{"compound": "gas-phase PtH(CH3)(CO)2 + BH3 ligand-exchange product complex before dissociation into PtH2(CO)2 and BH2CH3", "system": "2S+1 = 1", "method": "ωB97X-D3(BJ)", "entropy at 298 K and 1 bar relative to the separated reactants [J/(mol K)]": -159.0, "Pt-B distance (additional bond between the two reactants) [Å]": 2.29, "Pt-B Mayer bond order (additional bond between the two reactants)": 0.26, "Pt-H distance (additional bond between the two reactants) [Å]": 1.85, "Pt-H Mayer bond order (additional bond between the two reactants)": 0.35, "total Hirshfeld charge on the first reactant's atoms [e]": 0.26}
{"compound": "product complex of the gas-phase protolysis Cu(P(CH3)3)Cp + HCl → Cu(P(CH3)3)Cl + CpH", "system": "2S+1 = 1", "method": "ωB97X-D3(BJ)", "entropy at 298 K and 1 bar relative to the separated reactants [J/(mol K)]": -138.2, "total Hirshfeld charge on the first reactant's atoms [e]": 0.42}
{"compound": "the reactant complex of the gas-phase reaction CoCp2 + Si(OH)3(Si(OH)3) → Co(Si(OH)3)Cp + Si(OH)3(cyclo[CHCHCHCHCH])", "system": "doublet; second reactant: a molecular model of an oxygen vacancy, which is an Si-Si bond; surface modeled: silica", "method": "ωB97X-D3(BJ)", "entropy at 298 K and 1 bar relative to the separated reactants [J/(mol K)]": -177.4, "total Hirshfeld charge on the first reactant's atoms [e]": 0.08, "net spin population on the first reactant's atoms": 1.00}
{"compound": "reaction intermediate of ZrCl4 + BBr3 → ZrBrCl3 + BBr2Cl (ligand exchange, gas phase)", "system": "2S+1 = 1, both reactant-side and product-side bonds present", "method": "ωB97X-D3(BJ)", "entropy at 298 K and 1 bar relative to the separated reactants [J/(mol K)]": -170.3, "Zr-Br distance (additional bond between the two reactants) [Å]": 2.80, "Zr-Br Mayer bond order (additional bond between the two reactants)": 0.48, "total Hirshfeld charge on the first reactant's atoms [e]": -0.03}
{"compound": "reactant complex of the gas-phase protolysis Ir(cod)Cp + HCOOH → Ir(HCOO)(cod) + CpH", "system": "singlet; cod: 1,5-cyclooctadiene", "method": "ωB97X-D3(BJ)", "entropy at 298 K and 1 bar relative to the separated reactants [J/(mol K)]": -162.3, "total Hirshfeld charge on the first reactant's atoms [e]": 0.05}
{"compound": "the product complex of the gas-phase ligand exchange MoO2I2 + Al(C2H5)3 → MoO2(C2H5)I + Al(C2H5)2I", "system": "singlet", "method": "ωB97X-D3(BJ)", "entropy at 298 K and 1 bar relative to the separated reactants [J/(mol K)]": -200.1, "O-Al distance (additional bond between the two reactants) [Å]": 1.87, "O-Al Mayer bond order (additional bond between the two reactants)": 0.61, "total Hirshfeld charge on the first reactant's atoms [e]": -0.02}
{"compound": "the reactant complex of the gas-phase protolysis TiCpCl3 + N2H4 → Ti(NH2NH)Cl3 + CpH", "system": "singlet", "method": "ωB97X-D3(BJ)", "entropy at 298 K and 1 bar relative to the separated reactants [J/(mol K)]": -190.5, "total Hirshfeld charge on the first reactant's atoms [e]": -0.21}
{"compound": "the product complex of the gas-phase abstraction Al(CH3)3 + O → Al(CH2)(CH3)2 + OH", "system": "triplet", "method": "ωB97X-D3(BJ)", "entropy at 298 K and 1 bar relative to the separated reactants [J/(mol K)]": -87.9, "Al-O distance (additional bond between the two reactants) [Å]": 1.72, "Al-O Mayer bond order (additional bond between the two reactants)": 1.16, "total Hirshfeld charge on the first reactant's atoms [e]": 0.42, "net spin population on the first reactant's atoms": 1.96}